Al₃Sc (Pm-3m), L12, balanced biaxial stretching of the (110) plane (equal strains), normal direction free to relax / DFT-r2SCAN / average biaxial true stress at 0.8% equibiaxial strain: 1.80 GPa / average biaxial true stress at 2% equibiaxial strain: 4.20 GPa / average biaxial true stress at 4% equibiaxial strain: 7.52 GPa / average biaxial true stress at 6% equibiaxial strain: 10.3 GPa / average biaxial true stress at 8% equibiaxial strain: 12.3 GPa / average biaxial true stress at 10% equibiaxial strain: 13.6 GPa
NbN (Fm-3m), in biaxial tension in (110), equal strains in the plane, free along its normal / DFT-PBEsol (remark: in r2SCAN the structure is unstable, or nearly so, even before it's strained) / average biaxial true stress at 12% equibiaxial strain: 36.5 GPa / average biaxial true stress at 14% equibiaxial strain: 41.6 GPa / average biaxial true stress at 16% equibiaxial strain: 46.6 GPa / average biaxial true stress at 18% equibiaxial strain: 50.7 GPa / average biaxial true stress at 20% equibiaxial strain: 54.1 GPa / average biaxial true stress at 22% equibiaxial strain: 56.8 GPa
NbAl3 (I4/mmm), D022 structure, in biaxial tension in (110), equal strains in the plane, free along its normal / DFT-PBEsol / average biaxial true stress at 12% equibiaxial strain: 22.5 GPa
Al₃Ta (I4/mmm), D0₂₂ structure, equibiaxial tension in (110), normal direction relaxed / DFT-r2SCAN (remark: past the first instability in r2SCAN) / average biaxial true stress at 14% equibiaxial strain: 25.0 GPa / average biaxial true stress at 16% equibiaxial strain: 25.7 GPa / average biaxial true stress at 18% equibiaxial strain: 26.0 GPa / average biaxial true stress at 20% equibiaxial strain: 25.9 GPa / average biaxial true stress at 22% equibiaxial strain: 25.5 GPa / average biaxial true stress at 24% equibiaxial strain: 25.0 GPa